formula  space group  system  method  density of states N(E) averaged over approximately E<sub>F</sub> ± 0.4 eV [states/eV per atom]
IrSn  P-3m1  As substituting for Sn, 1 in 18  DFT-r2SCAN  0.377